First-principles data

Compound & Symmetry & Case & Method & Remark & Result \\
\hline
PdPt$_{2}$Co & P4/mmm & (110)-oriented surface, film thickness 5.7 Å & HSE06 hybrid DFT & doubtful: the run may have ended in a false, metastable or unconverged electronic or spin state & net moment 0.89 μB per atom \\
TiGeTe$_{6}$ & C2/m & two-dimensional (2D) nanosheet, 1-layer slab & r2SCAN+D3(BJ) & - & cleavage energy 0.36 J/m² \\